Computed values

a-In–Ga–Zn–O with cation ratio In:Ga:Zn = 4:1:1, In atom (bonded to 7 O; 3.80 Å from the defect) at interstitial H (charge -1; as H on metal; nearest metals Zn at 1.8 Å, In at 1.8 Å, Zn at 3.2 Å, Ga at 3.4 Å and Ga at 3.7 Å); HSE06 on r2SCAN geometries (remark: such values missed their lab check, which had only other elements; a learned potential made the glass; usually not the lowest form at this charge; includes a lasting rearrangement of the glass); ¹¹⁵In quadrupolar coupling constant C_Q: -254 MHz